GaN, Mg<sub>Ga</sub>–Al<sub>Ga</sub> center, charge 0, spin 1/2, about C1 symmetry, nucleus: Ga with 4 N at 1.90 to 1.96 Å, 1.9 Å from the atom with the most spin; HSE06 hybrid DFT (remark: may not be the lowest state of this charge; not fully relaxed; the cell is far too small for this state; the isotropic part lacks core polarization); smallest-magnitude principal value of the ⁶⁹Ga hyperfine tensor -33.7 MHz; middle principal value of A(⁶⁹Ga) by magnitude -36.5 MHz; gallium-69 hyperfine parameter along the principal axis of strongest coupling -37.0 MHz